Calculated properties

dyscrasite (Ag3Sb) (Pmm2, no. 25) / r2SCAN / real part ε_1 of the complex permittivity for 633 nm light: -7.9 / ε″(633 nm): 19
MgHf3N (Cmcm) / r2SCAN / real part ε_1 of the complex permittivity for 633 nm light: 3.1 / ε″(633 nm): 20
C20H20F6PS12 (P1) / r2SCAN+rVV10 / real part ε_1 of the complex permittivity for 633 nm light: 3.9 / ε″(633 nm): 0.09
IrCr2C (R3m, no. 160) / r2SCAN / real part ε_1 of the complex permittivity for 633 nm light: 4.4 / ε″(633 nm): 42
Ag4SiTe5 (I4) / r2SCAN+rVV10 / real part ε_1 of the complex permittivity for 633 nm light: 1.1 / ε″(633 nm): 8.3
Pt6Sm2P3 (I41/amd, no. 141) / r2SCAN / real part ε_1 of the complex permittivity for 633 nm light: 2.1 / ε″(633 nm): 18
Al2NiTi (P4/mmm, no. 123) / r2SCAN / real part ε_1 of the complex permittivity for 633 nm light: -0.53 / ε″(633 nm): 17
Ru5TaSc4 (P4/mmm, no. 123) / r2SCAN / real part ε_1 of the complex permittivity for 633 nm light: 3.1 / ε″(633 nm): 19
PdCu5 (C2/m) / r2SCAN / real part ε_1 of the complex permittivity for 633 nm light: -11 / ε″(633 nm): 14
Pt4ZrSc3 (I4/mmm, no. 139) / r2SCAN / real part ε_1 of the complex permittivity for 633 nm light: -6.3 / ε″(633 nm): 8.1
Pd2Ca2Sb (C2/c, no. 15) / r2SCAN / real part ε_1 of the complex permittivity for 633 nm light: 0.88 / ε″(633 nm): 16
ordered CoSe0.5S1.5 (P-3m1, no. 164) / r2SCAN+rVV10 / real part ε_1 of the complex permittivity for 633 nm light: 2.6 / ε″(633 nm): 17